| Crystal | Case | Functional | Surface formation energy with respect to the bulk and H₂ molecules [J m⁻²] |
|---|---|---|---|
| gray tin (Sn) | (110) face, hydrogen-terminated film, 4.6 Å thick | PBEsol | 0.458 |